First-principles data

glassy SiO2-ZrO2-P2O5 (23.6 mol% ZrO2 and 2.6 mol% P2O5, balance SiO2) by r²SCAN (remark: a learned potential made the glass) -> static k value 5.77
glassy HfO2-La2O3-SiO2-Ta2O5 (27.5 mol% SiO2, 16.9 mol% La2O3 and 8.1 mol% Ta2O5, balance HfO2) by r²SCAN (remark: a learned potential made the glass) -> static k value 16.3
glassy Ge40Sb12Se48 by r²SCAN (remark: a learned potential made the glass) -> static k value 20.3
glassy Ge16S18Se55Te11 by r²SCAN (remark: a learned potential made the glass) -> static k value 10.0
amorphous Si60B22Al18 oxynitride with 41% N by r²SCAN (remark: a learned potential made the glass) -> static k value 5.62
glassy Zr0.58Sr0.34Si0.08OxNy (N/(N+O) = 0.12) by r²SCAN (remark: a learned potential made the glass) -> static k value 17.3
amorphous Zn63In26Sn11 oxide by r²SCAN (remark: a learned potential made the glass) -> static k value 14.9
amorphous Hf54Ba46 oxide by r²SCAN (remark: a learned potential made the glass) -> static k value 15.3
amorphous As27Te36Se30S7 by r²SCAN (remark: a learned potential made the glass) -> static k value 20.2
glassy Si0.83Mg0.1Al0.07O1.865 by r²SCAN (remark: a learned potential made the glass) -> static k value 4.21
amorphous Zn50Hf30Ga20 oxide by r²SCAN (remark: a learned potential made the glass) -> static k value 14.3
glassy As27S5Se68 by r²SCAN (remark: a learned potential made the glass) -> static k value 10.9